The reaction Ta-O-H* + SiCl4 → Ta-O-SiCl3* + HCl (next cycle's ligand exchange; following O-H* + TaCl5 → O-TaCl4* + HCl and then O-TaCl4* + H2O → O-TaCl3(OH)* + HCl and then O-TaCl3(OH)* + H2O → O-TaCl2(OH)2* + HCl and then O-TaCl2(OH)2* + H2O → O-TaCl(OH)3* + HCl and then O-TaCl(OH)3* + H2O → O-Ta(OH)4* + HCl; the grafted Ta is bonded to one O and one OH of the surface) on α-cristobalite SiO2(101) surface with 4.9 single silanol groups/nm² (periodic cell with a 1.63 nm² cross section) was studied in transition-state theory on r²SCAN+rVV10 (remark: this method missed its lab check on barriers), where its lg(r/s⁻¹) per vacant site for reaction from the gas phase at 100 °C and 1 Torr equals 0.5, its lg(r/s⁻¹) per vacant site for reaction from the gas phase at 200 °C and 1 Torr equals 0.6, its lg(r/s⁻¹) per vacant site for reaction from the gas phase at 300 °C and 1 Torr equals 0.8, its lg(r/s⁻¹) per vacant site for reaction from the gas phase at 400 °C and 1 Torr equals 0.9, its decadic logarithm of the unimolecular rate constant (s⁻¹) for reaction of the adsorbed complex at 100 °C equals 5.6 and its decadic logarithm of the unimolecular rate constant (s⁻¹) for reaction of the adsorbed complex at 200 °C equals 7.3.
Within transition-state theory on RPBE//r²SCAN+rVV10, the etch step (*Ge)SiH2(OH) + HF(g) → *GeH + SiH2F(OH)(g) (HF breaking the last Si-Ge back bond) on Ge(111) surface with each topmost Ge atom bonded to one H atom (periodic slab with a lateral area of 1.25 nm²) (remark: r2SCAN+rVV10 missed its lab check on barriers) is found to have a log10 of the rate of passage through the TS in s⁻¹ per free site from the gas-phase reactant at 1 Torr and 25 °C of -19.9, a log10 of the rate of passage through the TS in s⁻¹ per free site from the gas-phase reactant at 1 Torr and 250 °C of -10.3, a log10 of the rate of passage through the TS in s⁻¹ per free site from the gas-phase reactant at 1 Torr and 600 °C of -5.1 and a decadic logarithm of the barrier-crossing rate constant in s⁻¹ from the adsorbed state at 25 °C of -12.7.